DFT results

formula, case, method, remark, deepest defect transition level measured from the nearer of the VBM and CBM (HSE06) [eV], dopant donor level below the CBM (HSE06) [eV]
β-Ga2O3, fluorine-for-oxygen substitution, a hydrogen-like model (on r2SCAN's band mass), a hydrogen-like estimate, 0.03, 0.03